[r2SCAN+rVV10//rev-vdW-DF2] reaction Ru(tmm)(CO)3* → Ru(CH2C(CH)CH2)(CO)3* + H* on Ru(0001), tmm: trimethylenemethane (remark: this method puts whole depositions too far uphill; a ligand is bound by another atom than usual): reaction energy (each species adsorbed separately) = -1.00 eV
[r2SCAN on r2SCAN+rVV10 geometries] amorphous Hf2Si2O5N2 network, reaction Si-N + NH3 → Si-NH2 + H-N of one molecule with one Si-N bond, one site selected as typical, initial bond length 1.69 Å, attacked Si linked to 2 O and 2 N, leaving-group N to 3 Si at 120° and 151° to the bond being broken (remark: the same calculation in r2SCAN+rVV10 missed its lab check on reaction energies; a learned potential made the glass; other bonds change too; the search is unsure in glasses with a metal; the attacked bond doesn't fully break): reaction energy (from the free gas and the empty glass, negative if favourable) = 1.73 eV